α-quartz GeO₂, Se-on-O substitution by r2SCAN meta-GGA (remark: a lower state may be missing) => number of unpaired electrons in the +4 charge state 0.0
cubic ordered In₀.₇₅Al₀.₂₅As (P-43m), Au-on-Al substitution, ordered alloy by r2SCAN+rVV10 (remark: the spin is unsure) => number of unpaired electrons in the -1 charge state 1, number of unpaired electrons in the -2 charge state 0.0, local magnetic moment on the Au atom in charge state -1, within its PAW sphere 0.17 μ_B
orthorhombic ordered Mg₀.₅Zn₀.₅O (Pmc2₁), Ba-on-Mg substitution, ordered alloy by r2SCAN meta-GGA => number of unpaired electrons in the +1 charge state 1, number of unpaired electrons in the 0 charge state 0.0
luzonite Ga3AlAs4 (P-43m), W on Al's site, an ordered alloy by r2SCAN meta-GGA (remark: the spin is unsure) => number of unpaired electrons in the +1 charge state 2, number of unpaired electrons in the -1 charge state 0.0, local magnetic moment on the W atom in charge state +1, within its PAW sphere 1.58 μ_B
cubic ordered AlSb₀.₁₂₅As₀.₈₇₅ (F-43m), Au interstitial, ordered alloy by r2SCAN meta-GGA (remark: a lower state may be missing) => number of unpaired electrons in the +1 charge state 0.0, number of unpaired electrons in the 0 charge state 1, number of unpaired electrons in the -1 charge state 0.0
zinc-blende InSb (F-43m), Bi on In's site by r2SCAN+rVV10 (remark: a lower state may be missing) => number of unpaired electrons in the +1 charge state 1, local magnetic moment on the Bi atom in charge state +1, within its PAW sphere -0.01 μ_B
HfO2 (Pca21), interstitial Fe by r2SCAN meta-GGA (remark: a lower state may be missing) => number of unpaired electrons in the -2 charge state 0.0, local magnetic moment on the Fe atom in charge state +5, within its PAW sphere 2.32 μ_B, local magnetic moment on the Fe atom in charge state +4, within its PAW sphere 1.75 μ_B, local magnetic moment on the Fe atom in charge state +3, within its PAW sphere 0.95 μ_B, local magnetic moment on the Fe atom in charge state +1, within its PAW sphere 2.76 μ_B, local magnetic moment on the Fe atom in charge state -1, within its PAW sphere 1.44 μ_B
ceria (CeO₂) (Fm-3m), C-on-O substitution by r2SCAN meta-GGA => number of unpaired electrons in the +6 charge state 0.0, number of unpaired electrons in the +4 charge state 0.0, number of unpaired electrons in the +1 charge state 1, number of unpaired electrons in the -2 charge state 0.0
zincblende ZnSe (F-43m), Mo-on-Zn substitution by r2SCAN meta-GGA (remark: the spin is unsure) => number of unpaired electrons in the +2 charge state 2, number of unpaired electrons in the +1 charge state 3
monoclinic WO₃ (P2₁/c), Mn interstitial by r2SCAN meta-GGA (remark: a lower state may be missing) => number of unpaired electrons in the +7 charge state 2, number of unpaired electrons in the +4 charge state 3, number of unpaired electrons in the +3 charge state 4, number of unpaired electrons in the +2 charge state 5, local magnetic moment on the Mn atom in charge state +4, within its PAW sphere 2.91 μ_B, local magnetic moment on the Mn atom in charge state +3, within its PAW sphere 3.76 μ_B
cubic ordered Mg₀.₇₅Cd₀.₂₅Te (P-43m), Sb-on-Cd substitution, ordered alloy by r2SCAN+rVV10 => number of unpaired electrons in the +2 charge state 1, number of unpaired electrons in the +1 charge state 0.0, number of unpaired electrons in the 0 charge state 1, number of unpaired electrons in the -1 charge state 0.0, local magnetic moment on the Sb atom in charge state +2, within its PAW sphere 0.06 μ_B, local magnetic moment on the Sb atom in charge state 0, within its PAW sphere 0.29 μ_B
tetragonal ordered AlSb₀.₅As₀.₅ (P-4m2), B interstitial, ordered alloy by r2SCAN+rVV10 (remark: the spin is unsure; a lower state may be missing) => number of unpaired electrons in the +1 charge state 0.0, number of unpaired electrons in the 0 charge state 1, number of unpaired electrons in the -1 charge state 0.0, local magnetic moment on the B atom in charge state 0, within its PAW sphere 0.10 μ_B
orthorhombic Si₂CN₄ (Aea2), Mo-on-Si substitution by r2SCAN meta-GGA (remark: the spin is unsure) => number of unpaired electrons in the +2 charge state 0.0, number of unpaired electrons in the +1 charge state 1, number of unpaired electrons in the 0 charge state 2, number of unpaired electrons in the -1 charge state 3, number of unpaired electrons in the -3 charge state 1, local magnetic moment on the Mo atom in charge state +1, within its PAW sphere 0.81 μ_B
Zn4SeS3 (P-43m), interstitial Mn, an ordered alloy by r2SCAN meta-GGA (remark: a lower state may be missing) => number of unpaired electrons in the +2 charge state 5, number of unpaired electrons in the +1 charge state 4, number of unpaired electrons in the 0 charge state 3, number of unpaired electrons in the -1 charge state 4, local magnetic moment on the Mn atom in charge state +2, within its PAW sphere 4.20 μ_B, local magnetic moment on the Mn atom in charge state +1, within its PAW sphere 3.75 μ_B
cubic AlSb (F-43m), Ag-on-Al substitution by r2SCAN+rVV10 (remark: the spin is unsure) => number of unpaired electrons in the 0 charge state 2, number of unpaired electrons in the -1 charge state 1, number of unpaired electrons in the -2 charge state 0.0, local magnetic moment on the Ag atom in charge state 0, within its PAW sphere 0.16 μ_B, local magnetic moment on the Ag atom in charge state -1, within its PAW sphere 0.09 μ_B
GaAl3P4 (P-43m), H on P's site, an ordered alloy by r2SCAN meta-GGA => number of unpaired electrons in the +2 charge state 0.0, number of unpaired electrons in the 0 charge state 0.0, number of unpaired electrons in the -1 charge state 1, number of unpaired electrons in the -2 charge state 0.0, local magnetic moment on the H atom in charge state -1, within its PAW sphere 0.00 μ_B
cubic ordered Ga₀.₈₇₅Al₀.₁₂₅As (F-43m), Co-on-Al substitution, ordered alloy by r2SCAN meta-GGA => number of unpaired electrons in the 0 charge state 2, number of unpaired electrons in the -1 charge state 3, local magnetic moment on the Co atom in charge state 0, within its PAW sphere 1.97 μ_B, local magnetic moment on the Co atom in charge state -1, within its PAW sphere 2.20 μ_B
beta-Si3N4 (P63/m), interstitial B by r2SCAN meta-GGA (remark: the spin is unsure; a lower state may be missing; the guest may have taken a host atom's site) => number of unpaired electrons in the -3 charge state 0.0
HfZrO4 (P21), K on Hf's site, an ordered alloy by r2SCAN meta-GGA => number of unpaired electrons in the +2 charge state 1, number of unpaired electrons in the +1 charge state 0.0, number of unpaired electrons in the -1 charge state 0.0, number of unpaired electrons in the -2 charge state 1, number of unpaired electrons in the -3 charge state 0.0, local magnetic moment on the K atom in charge state +2, within its PAW sphere 0.01 μ_B
zincblende Ge₀.₅Si₀.₅, Pd-on-Ge substitution by r2SCAN meta-GGA => number of unpaired electrons in the +1 charge state 1, local magnetic moment on the Pd atom in charge state +1, within its PAW sphere 0.17 μ_B
cubic ordered In₀.₂₅Al₀.₇₅P (P-43m), Mn-on-In substitution, ordered alloy by r2SCAN meta-GGA => number of unpaired electrons in the +1 charge state 3, number of unpaired electrons in the 0 charge state 4, number of unpaired electrons in the -1 charge state 5, local magnetic moment on the Mn atom in charge state +1, within its PAW sphere 3.45 μ_B, local magnetic moment on the Mn atom in charge state 0, within its PAW sphere 3.82 μ_B, local magnetic moment on the Mn atom in charge state -1, within its PAW sphere 4.20 μ_B
rhombohedral BaTiO3 (R3m), Li on Ti's site by r2SCAN meta-GGA => number of unpaired electrons in the 0 charge state 1, number of unpaired electrons in the -1 charge state 0.0, number of unpaired electrons in the -3 charge state 0.0
Zn2SnO4 (P4122), Co on Sn's site by r2SCAN meta-GGA => number of unpaired electrons in the +1 charge state 2, number of unpaired electrons in the 0 charge state 1, number of unpaired electrons in the -1 charge state 0.0, local magnetic moment on the Co atom in charge state +1, within its PAW sphere 1.19 μ_B, local magnetic moment on the Co atom in charge state 0, within its PAW sphere 0.89 μ_B
rhombohedral Bi₂Se₃ (R-3m), Pt interstitial by r2SCAN+rVV10 (remark: the spin is unsure; a lower state may be missing) => number of unpaired electrons in the +4 charge state 0.0, number of unpaired electrons in the +3 charge state 1, number of unpaired electrons in the 0 charge state 0.0, local magnetic moment on the Pt atom in charge state +3, within its PAW sphere 0.30 μ_B